Calculated properties

According to harmonic transition-state theory on optB88-vdW//rev-vdW-DF2, NH₃(ads) → NH₂(ads) + H(ads) on Mo(321) at an I precoverage of 6.3 nm⁻² (slab cell with a surface area of 1.11 nm²) (remark: the same calculation in rev-vdW-DF2 missed its lab check on clean surfaces' barriers; the barrier may be too high, as the path starts above the reactants' lowest state; the layer rearranges into a higher form than its reference, and a lower one may exist; any barrier to entering the layer is left out) has a log10 of the reaction probability per collision from the gas (300 °C, if the layer doesn't block it) of -4.2.
According to harmonic transition-state theory on optB88-vdW//rev-vdW-DF2, the reaction Ru(C6H6)(chd)* → Ru(cyclo[CH2CHCHCHCHCH])(C6H6)* + H* on Ru(10-15) precovered with 5.9 NH per nm² (1.69 nm² cell, chd: 1,3-cyclohexadiene) (remark: the same calculation in rev-vdW-DF2 missed its lab check on clean surfaces' barriers; the barrier may be far too high, as the path may not begin at the reactant's lowest pose; the layer rearranges into a higher form than its reference, and a lower one may exist; the search may have missed a lower arrangement of the layer; DFT didn't follow the whole path; may be too fast, as any rise to the separated fragments isn't counted) has a log10 of the reaction probability per collision from the gas (300 °C, if the layer doesn't block it) of 0.0.
According to harmonic transition-state theory on RPBE//rev-vdW-DF2, the reaction Rh(EtCp)(cod)* → Rh(cod)* + (EtCp)* on Rh(211) precovered with 11.2 H per nm² (1.78 nm² cell, cod: 1,5-cyclooctadiene) (remark: may be too fast, as any rise to the separated fragments isn't counted) has a log10 of the reaction probability per collision from the gas (300 °C, if the layer doesn't block it) of -16.3.
At the harmonic transition-state theory on r2SCAN+rVV10//rev-vdW-DF2 level, the reaction Ir(cod)(Cp)* → Ir(cod)* + (Cp)* on Ir(111) precovered with 5.6 CO per nm² (1.61 nm² cell, cod: 1,5-cyclooctadiene) (remark: the same calculation in rev-vdW-DF2 missed its lab check on clean surfaces' barriers; the path may rise further; any barrier to entering the layer is left out; only an estimate, as no saddle converged; may be too fast, as any rise to the separated fragments isn't counted) shows a log10 of the reaction probability per collision from the gas (300 °C, if the layer doesn't block it) of 0.0.